Calculations on rutile-type calcium bromide (+2% uniaxial strain along [110]) with DFT-PBEsol yield an electron effective mass of 0.73 m₀.
With TPSS, we obtain for C8 Ge1 Si7 (space group Cm) (remark: doubtful) an electron effective mass of 0.34 m₀.
Calculations on B2 N1 P1 (space group P-6m2) with PBE+D3(BJ) yield an electron effective mass of 0.11 m₀.
Calculations on B1 cesium fluoride with PBE+D3 yield an electron effective mass of 0.42 m₀.
Calculations on a free-standing 2D crystal of Mg1 O4 Sn3 with PBEsol+U yield an electron effective mass of 0.61 m₀.
Calculations on La1 O6 Ru1 Sr2 (space group R-3) with DFT (r2SCAN) (remark: not the ground state) yield an electron effective mass of 0.89 m₀.
With DFT-PBE, we obtain for lead indium niobate (Pb2InNbO6) (space group Amm2) (remark: doubtful) an electron effective mass of 0.87 m₀.
With PW91, we obtain for Ge3 O8 Si1 (space group P2/m) (-1% biaxial strain in the (100) plane) an electron effective mass of 0.27 m₀.
Calculations on zincblende cadmium telluride with GLLB-SC yield an electron effective mass of 0.09 m₀. Measurements on CdTe (F-43m) find an electron mass of 0.096 m_e (zincblende, 298 K).
With rev-vdW-DF2, we obtain for Mo1 Se4 Te4 W3 (space group Pmm2) an electron effective mass of 0.60 m₀.
Calculations on Al3 Ga1 N4 (space group P3m1) with revPBE yield an electron effective mass of 0.28 m₀.
With DFT (r2SCAN), we obtain for I2 K2 Na2 O1 (space group I4/mmm) an electron effective mass of 0.34 m₀.
With DFT-PBE, we obtain for orthorhombic iron disulfide (+1% biaxial strain in the (001) plane) an electron effective mass of 1.48 m₀.
Calculations on zinc metasilicate (ZnSiO3) (space group Cm) (+2% uniaxial strain along [001]) with DFT-PBEsol yield an electron effective mass of 0.31 m₀.
With PBE+D3(BJ), we obtain for S8 Se2 Zr5 (space group P-3m1) an electron effective mass of 0.56 m₀.
Calculations on Al1 As6 Ga5 (space group P3m1) with PBE+D3(BJ) (remark: doubtful: the gap is so narrow that the bands may be inverted) yield an electron effective mass of 0.02 m₀.
Calculations on Ca2F3Cl (space group R3m) (at 4 GPa) with DFT-PBE yield an electron effective mass of 0.61 m₀.
With DFT-PBEsol, we obtain for Cd3 Mg2 O8 Zn3 (space group P3m1) (+1.2% uniaxial strain along [0001]) (remark: doubtful: the gap is so narrow that the bands may be inverted) an electron effective mass of 0.12 m₀.
With GFN1-xTB (tight binding), we obtain for willemite-II silicon nitride (space group I-43d) (+3.38% shear strain between [001] and [110]) (remark: doubtful) an electron effective mass of 0.79 m₀. As measured, Si3N4 (amorphous) has an electron mass of 0.5 m_e (film, approximate value).
Calculations on Hf1 O6 Sn1 Zn2 (space group R3) (at 8 GPa) with DFT-PBEsol yield an electron effective mass of 0.30 m₀.
With DFT-PBE, we obtain for moissanite-6H (silicon carbide) (remark: doubtful: the k-points may have missed a band edge, or a crossing of bands) an electron effective mass of 0.50 m₀. In the lab, it shows an electron mass of 0.69 m_e (6H).
With rev-vdW-DF2, we obtain for ScPb2TaO6 (space group Amm2) (remark: doubtful) an electron effective mass of 0.80 m₀.
With DFT-PBEsol, we obtain for Al2 Ga5 La1 O12 (space group R3) an electron effective mass of 0.29 m₀.
With DFT (r2SCAN), we obtain for GaAl4P5 (space group Imm2) (+1% uniaxial strain along [010]) an electron effective mass of 0.34 m₀.